First-principles data

Within PBEsol on HSE06 geometries, a Sr atom occupying an Al lattice site (SrAl) in wurtzite aluminum nitride [P6$_{3}$mc] (charge +1, spin 1, about Cs symmetry, nucleus: N with 4 Al at 1.85 to 1.90 Å, 2.78 Å from the atom with the most spin, mean of 2 alike) is found to have an isotropic ¹⁴N hyperfine coupling a of 1.03 MHz, an axial ¹⁴N hyperfine coupling b (A∥ = a + 2b) of 1.73 MHz and a net spin on the atom (in its Voronoi cell) of 0.064 electrons.

A surface Zn atom (bonded to H and 2 O; 0.3 Å above the adsorbate-free surface's top heavy atom) beside reacted SiH4 (split into SiH3 (on O) and H (on Zn)) on clean wurtzite ZnO(10-10) (surface coverage 0.75 nm⁻²) was studied in r2SCAN+rVV10 (remark: other products may be lower), where its bond length Zn-H equals 1.54 Å and its bond length Zn-O equals 1.98 Å.